First-principles data

1. Mg5N2TeCl2 (space group I4/mmm): r2SCAN+rVV10 modulus of elasticity in shear 29.8 GPa, Young's modulus E 72.2 GPa
2. monoclinic KLuI4 (potassium lutetium iodide) (space group P2/c, monoclinic): HSEsol theoretical smallest valence-to-conduction band separation at the same k-point 4.43 eV, crystallographic density Dx 4.46 g/cm³
3. tetragonal Na3VO4 (sodium vanadium oxide) (space group I-42m, tetragonal): r2SCAN+D3 heat of formation -2.34 eV per atom [measured: Na3VO4 (phase not stated): formation enthalpy = -420 kcal/mol (298 K)]
4. triclinic ClF2 (space group P-1, triclinic): r2SCAN+rVV10 average volume per atom 16.4 Å3/atom
5. CaCu2O4 (space group I41/a), no spin: GGA-PBE heat of formation -1.29 eV per atom
6. trigonal CoPtS2Br2 (space group P-3m1, trigonal): r2SCAN+rVV10 (remark: the magnetic order is undecided) maximum atomic magnetic moment μ_max 2.56 μB, volume magnetization μ0M 0.27 T, energetic preference for ferromagnetism over the lowest-lying alternative ordering 0.0 meV per magnetic atom
7. NdAlO3 perovskite (space group R-3c, rhombohedral): GGA-PBE (remark: 4f moments left out) total magnetic moment per atom 0.00 μB per atom
8. La2CoO3F3 (space group C2/c): r²SCAN crystallographic density Dx 6.35 g/cm³, ΔE vs. competing phases 167 meV/atom, atomisation energy per atom 5.92 eV per atom